Calculated properties

According to DFT (PBEsol), the band of the symmetric O-C stretch of CH bonded to two O (one mode per cell) at the reacting site after the step O-Ru(C5H5)* + HCOOH → O-Ru(O2CH)* + CpH (earlier: RuCp2 binds at O-H and loses Cp as CpH) on α-cristobalite SiO2(101) slab bearing 4.9 single silanols (≡Si-OH) per square nanometer of surface (1.6 nm² supercell) (remark: such values missed their lab check in r2SCAN+rVV10; the product may have lower forms) has a harmonic wavenumber of 1325 cm-1.